First-principles data

| crystal | symmetry | case | method | total magnetic moment per atom [μB/atom] |
|---|---|---|---|---|
| HfTaV2S8 | P2/m | sheet, 2 layers | rev-vdW-DF2 | 0.2 |